When Ag1 Cu2 Hf1 Li1 S2 Te2 (#35) is calculated with DD-r2SCANH with spin-orbit coupling, the difference between the lowest direct and fundamental band gaps (E_dir − Eg) in DD-r2SCANH is 0.26 eV.

When PbCdBr4 (P212121) is calculated with r2SCAN+rVV10, the shear elastic modulus is 8 GPa and the Young modulus is 21 GPa.

When La2W3O12 (C2/c) is calculated with DD-r2SCANH with spin-orbit coupling, the calculated band gap Eg is 6.54 eV.

We ran r2SCAN on Hf1 N2 Y1 (#194) (remark: the magnetic order is undecided) and found that its magnetic moment per atom is 0.04 μ_B/atom.